DFT results

a-Si3N4 with 4.3 NH2/nm² and 4.3 NH/nm², surface Si atom (bonded to 3 N, and to C of the adsorbate; 1.3 Å below the adsorbate-free surface's top heavy atom) beside reacted InMe3 (split into C2H6In (on N) and CH3 (on Si)), adsorbed at a surface density of 0.86 × 10¹⁴ per cm² by r2SCAN+rVV10 (remark: one small patch, and a learned potential made the glass; the surface is metastable, as it has a lower form; other products may be lower) => smallest bonded Si–N distance 1.73 Å, longest Si–N bond 1.75 Å, distance from surface Si to the bonded C atom of the adsorbate 1.87 Å